Simulation summary

[hybrid DFT (HSE06)] TmOBr (R-3m) (remark: 4f levels left out): calculated direct band gap = 5.22 eV
[hybrid DFT (HSE06)] LiAlGe2As4 (I-4): calculated direct band gap = 1.49 eV
[hybrid DFT (HSE06)] BaSi7P10 (P1): calculated direct band gap = 1.48 eV, calculated band gap with SOC = 1.37 eV
[HSE06+D3] AgAuInGaTe4 (I-4): calculated direct band gap = 0.82 eV, density ρ = 6.82 g/cm^3, E_hull (compound itself excluded from the hull) = 18 meV/atom
[hybrid DFT (HSE06)] NdCrGeO5 (Pbam) (remark: 4f levels left out): calculated direct band gap = 4.74 eV
[HSE06+D3] CsCdAlSb2 (Pnma): calculated direct band gap = 0.41 eV, density ρ = 5.60 g/cm^3